Computed values

crystal & system & method & remark & ¹⁷O quadrupolar coupling constant C_Q [MHz] & electric-field-gradient (EFG) asymmetry η \\
\hline
a-InGaZnO4 at a low density of 4.75 g/cm³ & O atom (bonded to 1 In, 1 Ga and 1 Zn at 1.85 to 2.11 Å), quenched structure 4, no defects & r²SCAN & such values missed their lab check; a learned potential made the glass & 3.06 & 0.47 \\